orthorhombic zinc silicon nitride [Pna2_1], shear strain of +1.8% between the [001] and [100] directions by DSH (remark: doubtful: differences from other cells or methods may come from unequal k-meshes, smearings or other settings) → calculated Eg^dir 5.849 eV